{"formula": "FeCd2SeTe2", "sg": "C2/m", "xc": "DFT-PBEsol", "remark": "doubtful: the average over energy may be far from the value at the Fermi level itself, and can even change the other way", "N(E) within ~0.4 eV of EF [states/eV per atom]": 0.766}